First-principles data

With r2SCAN+rVV10, we obtain for the reaction SiH2Cl2(g) → SiH2Cl* + Cl* (dissociative adsorption; SiH2Cl goes to the Ge atom and Cl to the Sn atom) at neighbouring atoms of two dimers in one row (bare Ge and bare Sn) on otherwise H-covered Ge(001)-2×1 (2.56 nm² cell) a R(Si-Ge) in the transition-state geometry, new bond of 2.83 Å, a R(Cl-Sn) in the transition-state geometry, new bond of 2.85 Å, a R(Si-Cl) in the transition-state geometry, bond broken of 2.18 Å and a lower bound on the imaginary mode frequency at the first-order saddle point of 102 1/cm.